compound  symmetry  system  functional  remark  result
single Mo adatom on 1.5% biaxially tensile-strained Al(111)  -  -  r²SCAN+rVV10  functionals disagree on its spin  distance to the nearest Al atom (at the easiest hop's saddle) 2.58 Å; height above the clean surface's outermost atom (at the easiest hop's saddle) 1.95 Å; Bader charge (at the easiest hop's saddle) -1.01 e; magnitude of its Hirshfeld spin moment (at the easiest hop's saddle) 3.43 μB
a shorted capacitor of polar (Pca21) ZrO2 (001) between Ti-ended TiN(111) electrodes  -  8 cation planes thick, rock-salt TiN strained to fit the film, abrupt single-domain model, polarization counted from cubic fluorite, with 1/2 F added for each outermost cation at its top interface, polarized away from the top interface, at the interface that the polarization points away from  r²SCAN+rVV10  not checked against measurements  distance from the film's outermost cations to the electrode's first plane 2.83 Å; buckling of the electrode's first plane 0.20 Å; Bader charge of the nearer half of the electrode 7.56 e/nm²; mean Bader charge of the film's outermost F -0.84 e; mean Bader charge of the film's outermost O -1.41 e; greatest height of the film's F beyond its outermost cations 1.45 Å
amorphous TiSi2O6 network  -  one CO molecule, at one cell's bottleneck, in a ring of 3 Ti, 4 Si and 7 O atoms, centred 2.13 Å from the nearest atom of the undisturbed glass, closest contact C to O 2.46 Å  rev-vdW-DF2 on r²SCAN+rVV10 geometries  not checked against measurements; a learned potential made the glass  barrier to permeation (highest point of the easiest path through the glass, relative to the free gas) 1.27 eV
CHf  #225  Y impurity, chemical potentials bounded by the elemental phases or spontaneous vacancy formation, competing compounds not considered  PBEsol on r²SCAN geometries  the same calculation in r2SCAN missed its lab check; this route is in doubt  equilibrium activation energy of diffusion by Hf vacancies, from its most stable site (Hf-rich) 12.59 eV; equilibrium activation energy of diffusion by Hf vacancies, from its most stable site (C-rich) 11.37 eV